Within PBEsol, orthorhombic YNbO4 (Cmmm) (at 3 GPa) is found to have a calculated min. direct gap of 2.504 eV. As measured, YNbO4 (C2/c) at ambient pressure has an optical gap of 4.3 eV (luminescence excitation spectrum).

Within GFN1-xTB (tight binding), B2NP (R3m) (-0.8% biaxial strain in the (11-20) plane) is found to have a wavenumber of the lowest-lying optical phonon at the Brillouin zone centre (negative if imaginary) of 278.7 cm⁻¹.

HfZrN2 (P-6m2) (P-6m2 order with 50% unlike pairs) was studied in AM05, where its volume per atom equals 11.5 Å³ per atom.

LiCaAlP2 (Pmmm) was studied in r²SCAN, where its D(E) averaged from about 0.2 eV below to about 0.2 eV above EF equals 0.486 states/eV per atom.